Simulation summary

BaO in P6₃/mmc, carriers: electrons by PBEsol, with HSE06's band energies => μ_n from full matrix elements, maximum over axes 49 cm² V⁻¹ s⁻¹, μ_n in the basal plane of a hexagonal, trigonal or tetragonal structure 49 cm² V⁻¹ s⁻¹, μ_e ∥ c in a uniaxial crystal 34 cm² V⁻¹ s⁻¹, product of the electron mobility and the 3/2 power of the relative DOS effective mass 12 cm² V⁻¹ s⁻¹, momentum relaxation time τ_m of electrons 11 fs, n-type Seebeck coefficient magnitude predicted by that model for 10¹⁸ carriers/cm³ 340 uV/K